Calculated properties

compound	symmetry	case	method	remark	result
HfNi3Zn2	P-3m1	indium replacing zinc (next to 3 Hf, 8 Ni and 3 Zn), 1 in every 12 substituted	MS-PBEl	-	electronic density of states near the Fermi level (within about 0.4 eV) 0.592 states/eV per atom
MoSiC2	R3m	neutral C vacancy (next to 3 Mo and 1 Si), 32-atom cell	PBEsol	-	electronic density of states near the Fermi level (within about 0.4 eV) 0.404 states/eV per atom
Ga4AlBN4Bi2	Cm	-	r2SCAN	-	electronic density of states near the Fermi level (within about 0.4 eV) 0.197 states/eV per atom
VB3	C2/m	-	LDA	-	electronic density of states near the Fermi level (within about 0.4 eV) 0.189 states/eV per atom
SnSi5	P3m1	aluminum replacing silicon (site 1 of 10), 1 in every 30 substituted	PBEsol	-	electronic density of states near the Fermi level (within about 0.4 eV) 0.113 states/eV per atom
Ca2CuO3	Immm	yttrium replacing calcium, 25% Y-doped	r2SCAN	-	electronic density of states near the Fermi level (within about 0.4 eV) 0.230 states/eV per atom
Sc3ZnO	P63/m	-	HSE06	-	electronic density of states near the Fermi level (within about 0.4 eV) 0.664 states/eV per atom
HfZrPtTe6	P3m1	neutral Te vacancy (site 2 of 6), 36-atom cell	HSE06+D3(BJ)	doubtful: the average over energy may be far from the value at the Fermi level itself, and can even change the other way	electronic density of states near the Fermi level (within about 0.4 eV) 0.204 states/eV per atom
NaTi5Se8	C2/m	neutral selenium vacancy (site 3 of 4), 28-atom simulation cell	LDA	-	electronic density of states near the Fermi level (within about 0.4 eV) 0.849 states/eV per atom
Zr6CN	P-31c	neutral N interstitial, 32-atom cell	HSE12	-	electronic density of states near the Fermi level (within about 0.4 eV) 0.533 states/eV per atom
Nb6Ru7	R-3m	-	HSE06	-	electronic density of states near the Fermi level (within about 0.4 eV) 0.926 states/eV per atom
Nb4MoSi3	C2/c	neutral niobium on the molybdenum site, 32-atom simulation cell	PBEsol	-	electronic density of states near the Fermi level (within about 0.4 eV) 0.574 states/eV per atom
NiAs-type SnCu	P63/mmc	vanadium replacing tin, 1 in every 16 substituted	r2SCAN	-	electronic density of states near the Fermi level (within about 0.4 eV) 0.374 states/eV per atom; spin polarization near the Fermi level 14.83 %; cell spin magnetic moment 3.215 Bohr magnetons; highest spin magnetic moment among all atomic sites 2.737 Bohr magnetons
NbW3S6Se2	P3m1	-	LDA	-	electronic density of states near the Fermi level (within about 0.4 eV) 0.207 states/eV per atom
Mg3LaAl8	P3m1	-	r2SCAN	-	electronic density of states near the Fermi level (within about 0.4 eV) 0.389 states/eV per atom
LaCoGa6	P4/mmm	neutral Ga-on-La antisite, 32-atom cell	r2SCAN	-	electronic density of states near the Fermi level (within about 0.4 eV) 0.455 states/eV per atom